r2SCAN+rVV10 predicts that Ti2WO7 (No. 4) has a volumetric mass density of 5.99 g/cm^3, an energy relative to competing phases of 18 meV/atom and a cohesive energy per atom of 6.76 eV per atom.

r2SCAN predicts that Ba3Sb2P4 (No. 2) has a volumetric mass density of 4.60 g/cm^3, an energy relative to competing phases of 53 meV/atom and a cohesive energy per atom of 3.67 eV per atom.

r2SCAN+rVV10 gives Ac4AgGeP3 (No. 160) a volumetric mass density of 7.29 g/cm^3, an energy relative to competing phases of 200 meV/atom, a cohesive energy per atom of 4.89 eV per atom and an electronic density of states at the Fermi level N(EF) of 0.24 per eV per atom.

r2SCAN+rVV10 predicts that VTeF (No. 166) has a volumetric mass density of 5.83 g/cm^3, an energy relative to competing phases of 153 meV/atom, a cohesive energy per atom of 4.42 eV per atom and an electronic density of states at the Fermi level N(EF) of 0.16 per eV per atom.

PBEsol gives Co2Pd14S7 (No. 42) a volumetric mass density of 8.92 g/cm^3, an energy relative to competing phases of 58 meV/atom and an electronic density of states at the Fermi level N(EF) of 0.54 per eV per atom.

r2SCAN predicts that AgZnAlO3 (No. 160) has a volumetric mass density of 6.08 g/cm^3, an energy relative to competing phases of 61 meV/atom and a cohesive energy per atom of 4.68 eV per atom.

r2SCAN+rVV10 predicts that Bi2SiSe5 (P21/c) has a volumetric mass density of 5.94 g/cm^3, an energy relative to competing phases of 9 meV/atom and a cohesive energy per atom of 3.38 eV per atom.

r2SCAN gives Ga2AlAs3 (Cc) a volumetric mass density of 4.75 g/cm^3, an energy relative to competing phases of 3 meV/atom and a cohesive energy per atom of 3.49 eV per atom.

r2SCAN+rVV10 gives LuMgTiH7 (No. 156) a volumetric mass density of 5.29 g/cm^3, an energy relative to competing phases of 72 meV/atom, a cohesive energy per atom of 3.23 eV per atom and an electronic density of states at the Fermi level N(EF) of 0.13 per eV per atom.

r2SCAN gives Ge5Si3O16 (No. 65) a volumetric mass density of 5.58 g/cm^3, an energy relative to competing phases of 70 meV/atom and a cohesive energy per atom of 5.48 eV per atom.

r2SCAN predicts that Co5Al (No. 65) has a volumetric mass density of 7.88 g/cm^3, an energy relative to competing phases of 28 meV/atom, a cohesive energy per atom of 4.69 eV per atom and an electronic density of states at the Fermi level N(EF) of 0.77 per eV per atom.

r2SCAN+rVV10 predicts that Bi3InTe6 (No. 156) has a volumetric mass density of 7.03 g/cm^3, an energy relative to competing phases of 15 meV/atom and a cohesive energy per atom of 2.82 eV per atom.

r2SCAN predicts that FePd2Ag (No. 123) has a volumetric mass density of 10.43 g/cm^3, an energy relative to competing phases of 84 meV/atom, a cohesive energy per atom of 3.98 eV per atom and an electronic density of states at the Fermi level N(EF) of 0.33 per eV per atom.

r2SCAN+U gives AlVO3 (No. 2) a volumetric mass density of 4.03 g/cm^3 and an energy relative to competing phases of 25 meV/atom.

When Mn2B (tetragonal, I4/mcm) is measured, the density is 7.18 g/cm³ (theoretical density from lattice). r2SCAN predicts that Mn2B (P6222) has a volumetric mass density of 7.29 g/cm^3, an energy relative to competing phases of 37 meV/atom, a cohesive energy per atom of 4.49 eV per atom and an electronic density of states at the Fermi level N(EF) of 0.24 per eV per atom.

In experiments on Sb2O3 (Fd-3m), the density is 5.5 g/cm³ (senarmontite, 298 K). In experiments on Sb2O3 (phase not stated), the cohesive energy is 4.14 eV per atom (heats of formation). r2SCAN gives senarmontite (Sb2O3) a volumetric mass density of 5.37 g/cm^3 and a cohesive energy per atom of 4.13 eV per atom.

r2SCAN+rVV10 predicts that HfNiAs2 (No. 194) has a volumetric mass density of 9.72 g/cm^3, an energy relative to competing phases of 86 meV/atom, a cohesive energy per atom of 5.11 eV per atom and an electronic density of states at the Fermi level N(EF) of 0.40 per eV per atom.

r2SCAN+rVV10 predicts that RhVS4 (P1) has a volumetric mass density of 4.69 g/cm^3, an energy relative to competing phases of 59 meV/atom, a cohesive energy per atom of 4.62 eV per atom and an electronic density of states at the Fermi level N(EF) of 0.39 per eV per atom.

r2SCAN predicts that LaYMgO4 (No. 63) has a volumetric mass density of 5.82 g/cm^3 and a cohesive energy per atom of 6.44 eV per atom.

r2SCAN predicts that Be3As4Se (No. 115) has a volumetric mass density of 4.56 g/cm^3, an energy relative to competing phases of 30 meV/atom and a cohesive energy per atom of 3.56 eV per atom.

r2SCAN gives K2GeSi (No. 195) a volumetric mass density of 2.33 g/cm^3, an energy relative to competing phases of 5 meV/atom and a cohesive energy per atom of 2.78 eV per atom.

r2SCAN+U gives Fr2BiCu3F11 (No. 6) a volumetric mass density of 6.02 g/cm^3 and an energy relative to competing phases of 21 meV/atom.

r2SCAN gives Cu2VO5 (No. 63) a volumetric mass density of 4.53 g/cm^3, an energy relative to competing phases of 109 meV/atom, a cohesive energy per atom of 4.72 eV per atom and an electronic density of states at the Fermi level N(EF) of 0.20 per eV per atom.

r2SCAN+U+rVV10 gives PbMnZrO5 (No. 156) a volumetric mass density of 7.56 g/cm^3, an energy relative to competing phases of 97 meV/atom and an electronic density of states at the Fermi level N(EF) of 0.03 per eV per atom.

r2SCAN+rVV10 predicts that CeNb2Sb4 (No. 123) has a volumetric mass density of 7.51 g/cm^3, an energy relative to competing phases of 273 meV/atom, a cohesive energy per atom of 4.52 eV per atom and an electronic density of states at the Fermi level N(EF) of 0.65 per eV per atom.

r2SCAN predicts that Ba2Cu2Se3 (No. 90) has a volumetric mass density of 5.02 g/cm^3, an energy relative to competing phases of 39 meV/atom, a cohesive energy per atom of 4.17 eV per atom and an electronic density of states at the Fermi level N(EF) of 0.02 per eV per atom.

r2SCAN+rVV10 predicts that Zr3MoN5 (No. 11) has a volumetric mass density of 6.48 g/cm^3, an energy relative to competing phases of 16 meV/atom and a cohesive energy per atom of 6.91 eV per atom.

r2SCAN predicts that HgSc2S4 (Fd-3m) has a volumetric mass density of 4.43 g/cm^3, an energy relative to competing phases of -8 meV/atom and a cohesive energy per atom of 4.55 eV per atom.

r2SCAN+rVV10 gives Ir2SiO7 (No. 4) a volumetric mass density of 7.25 g/cm^3, an energy relative to competing phases of 131 meV/atom, a cohesive energy per atom of 5.38 eV per atom and an electronic density of states at the Fermi level N(EF) of 0.36 per eV per atom.

r2SCAN gives BaCoO2 (I-42d) a volumetric mass density of 6.20 g/cm^3, an energy relative to competing phases of 92 meV/atom and a cohesive energy per atom of 5.04 eV per atom.

B3LYP predicts that Ca3DyAlTi3O12 (No. 7) has a volumetric mass density of 4.83 g/cm^3.

r2SCAN+rVV10 predicts that AlSbO3S (No. 2) has a volumetric mass density of 4.16 g/cm^3, an energy relative to competing phases of 42 meV/atom and a cohesive energy per atom of 5.03 eV per atom.